{"formula": "NdCuW2O8", "sg": "P-1", "xc": "PET-OMat corrected by r2SCAN", "size of the mean linear thermal expansion from 300 to 1200 K [10⁻⁶/K]": 7.8}